## β-MoGe2 (I4/mmm), -1% biaxial strain in the (001) plane
PBEsol results
a: 3.264 Å
c: 8.232 Å
density: 9.136 g/cm^3
average nearest-neighbor distance ⟨dNN⟩: 2.666 Å
d_min(Ge–first shell): 2.666 Å
longest center-to-vertex distance in the Ge coordination polyhedron: 2.782 Å
measured: unstrained MoGe2 (β, I4/mmm): a = 3.313, c = 8.195 Å (X-ray diffraction); unstrained MoGe2 (β, MoSi2 type, I4/mmm): density 8.91 g/cm³ (X-ray)